Computed values

- ZnZrNb2O8 (C2/c): r²SCAN calculated density 5.80 g/cm3, E_hull (compound itself excluded from the hull) 5 meV per atom, crystal binding energy relative to isolated atoms 6.48 eV atom⁻¹
- KLuZnSe3 (Cmcm): r²SCAN calculated density 5.34 g/cm3, E_hull (compound itself excluded from the hull) 14 meV per atom, crystal binding energy relative to isolated atoms 3.97 eV atom⁻¹
- Ba24AlV7O40 (I-4m2): r2SCAN+U calculated density 5.72 g/cm3, E_hull (compound itself excluded from the hull) -3 meV per atom
- Fe3Co4Ge2 (P-3m1): r²SCAN calculated density 8.74 g/cm3, E_hull (compound itself excluded from the hull) 34 meV per atom, crystal binding energy relative to isolated atoms 4.67 eV atom⁻¹, DOS at the Fermi level 0.53 per eV per atom
- ScNi3Ge2 (P6_3/mmc): r²SCAN calculated density 7.33 g/cm3, crystal binding energy relative to isolated atoms 4.83 eV atom⁻¹, DOS at the Fermi level 0.555 per eV per atom
- CrO (Pmmn): r2SCAN+U calculated density 4.82 g/cm3
- MgPa2O6 (Immm): r²SCAN calculated density 8.72 g/cm3, E_hull (compound itself excluded from the hull) -10 meV per atom, crystal binding energy relative to isolated atoms 7.16 eV atom⁻¹
- bornhardtite (Co3Se4): r²SCAN calculated density 6.58 g/cm3, E_hull (compound itself excluded from the hull) -21 meV per atom, crystal binding energy relative to isolated atoms 3.81 eV atom⁻¹ [lab value: density 6.17 g/cm³ (bornhardtite)]
- MnSn15Te16 (Im-3m): r2SCAN+rVV10 calculated density 6.44 g/cm3, E_hull (compound itself excluded from the hull) 11 meV per atom, crystal binding energy relative to isolated atoms 3.28 eV atom⁻¹, DOS at the Fermi level 0.00 per eV per atom
- Li2ZrN2 (P-3m1): DFT-LDA calculated density 4.58 g/cm3, E_hull (compound itself excluded from the hull) -120 meV per atom
- V20GaSi4C7 (Cmm2): r²SCAN calculated density 6.08 g/cm3, E_hull (compound itself excluded from the hull) 75 meV per atom, crystal binding energy relative to isolated atoms 5.79 eV atom⁻¹, DOS at the Fermi level 0.42 per eV per atom
- CdZnS2 (P-4m2): r2SCAN+rVV10 calculated density 4.56 g/cm3, E_hull (compound itself excluded from the hull) 18 meV per atom, crystal binding energy relative to isolated atoms 3.15 eV atom⁻¹
- Hf2ZrGaN (Cmcm): r²SCAN calculated density 10.65 g/cm3, E_hull (compound itself excluded from the hull) 5 meV per atom, crystal binding energy relative to isolated atoms 6.35 eV atom⁻¹, DOS at the Fermi level 0.49 per eV per atom
- MgS2O7 (P2_12_12_1): r²SCAN calculated density 2.52 g/cm3, E_hull (compound itself excluded from the hull) 27 meV per atom, crystal binding energy relative to isolated atoms 4.52 eV atom⁻¹
- Sc2Pd3Sn (P-3m1): r²SCAN calculated density 8.27 g/cm3, E_hull (compound itself excluded from the hull) 11 meV per atom, crystal binding energy relative to isolated atoms 4.83 eV atom⁻¹, DOS at the Fermi level 0.43 per eV per atom
- NaZn4As3 (R-3m): r²SCAN calculated density 5.23 g/cm3, E_hull (compound itself excluded from the hull) -16 meV per atom, crystal binding energy relative to isolated atoms 2.30 eV atom⁻¹
- SrMo(PO4)2 (C2/m): r2SCAN+U calculated density 3.89 g/cm3, E_hull (compound itself excluded from the hull) -11 meV per atom
- Y5Ir2O12 (C2/m): r²SCAN calculated density 6.74 g/cm3, E_hull (compound itself excluded from the hull) 9 meV per atom, crystal binding energy relative to isolated atoms 6.50 eV atom⁻¹
- Mg3Ni4Si4 (Immm): r²SCAN calculated density 4.60 g/cm3, E_hull (compound itself excluded from the hull) 62 meV per atom, crystal binding energy relative to isolated atoms 4.23 eV atom⁻¹, DOS at the Fermi level 0.36 per eV per atom
- Ge5Te4Se (I4/mmm): r2SCAN+rVV10 calculated density 6.24 g/cm3, E_hull (compound itself excluded from the hull) 71 meV per atom, crystal binding energy relative to isolated atoms 3.32 eV atom⁻¹
- TbNiSi2 (Cmcm): r²SCAN calculated density 7.03 g/cm3, E_hull (compound itself excluded from the hull) -31 meV per atom, DOS at the Fermi level 0.35 per eV per atom
- monoclinic WO3 (P2_1/c): r²SCAN calculated density 7.18 g/cm3, E_hull (compound itself excluded from the hull) -48 meV per atom, crystal binding energy relative to isolated atoms 6.44 eV atom⁻¹ [lab value: density 7.27 g/cm³, cohesive energy 2439.8 kJ/mol (enthalpy of atomisation at 298.15 K)]
- BaCu2Se2 (I4/mmm): r²SCAN calculated density 6.52 g/cm3, E_hull (compound itself excluded from the hull) 28 meV per atom, crystal binding energy relative to isolated atoms 4.00 eV atom⁻¹
- Hf5ZnSb3 (P63/mcm): r²SCAN calculated density 12.05 g/cm3, E_hull (compound itself excluded from the hull) -25 meV per atom, crystal binding energy relative to isolated atoms 5.11 eV atom⁻¹, DOS at the Fermi level 0.41 per eV per atom
- HfMn3 (P3m1), no spin: r²SCAN calculated density 10.98 g/cm3, crystal binding energy relative to isolated atoms 3.78 eV atom⁻¹, DOS at the Fermi level 1.622 per eV per atom
- Ge2Te3 (C2/c): r2SCAN+rVV10 calculated density 5.04 g/cm3, E_hull (compound itself excluded from the hull) 43 meV per atom, crystal binding energy relative to isolated atoms 3.14 eV atom⁻¹
- CuAu-ordered CuGaSe2: r2SCAN+rVV10 calculated density 5.62 g/cm3, E_hull (compound itself excluded from the hull) 11 meV per atom, crystal binding energy relative to isolated atoms 3.69 eV atom⁻¹ [lab value: CuGaSe2 (I-42d): cohesive energy 3.456 eV per atom (heat of atomization); CuGaSe2 (chalcopyrite, I-42d): density 5.56 g/cm³]
- La4Ti3O12 (R-3): GGA-PBEsol calculated density 6.46 g/cm3, E_hull (compound itself excluded from the hull) 10 meV per atom
- HfTeSe4 (P2/m): r2SCAN+rVV10 calculated density 6.43 g/cm3, E_hull (compound itself excluded from the hull) 31 meV per atom, crystal binding energy relative to isolated atoms 4.09 eV atom⁻¹
- K2Mn3F8 (Cmmm): r2SCAN+U calculated density 3.45 g/cm3, E_hull (compound itself excluded from the hull) 22 meV per atom
- Sc16Co24NiIr7 (C2/m): r²SCAN calculated density 8.56 g/cm3, E_hull (compound itself excluded from the hull) 26 meV per atom, crystal binding energy relative to isolated atoms 5.31 eV atom⁻¹, DOS at the Fermi level 0.49 per eV per atom
- TaReSi (P-62m): r²SCAN calculated density 14.84 g/cm3, crystal binding energy relative to isolated atoms 7.25 eV atom⁻¹, DOS at the Fermi level 0.731 per eV per atom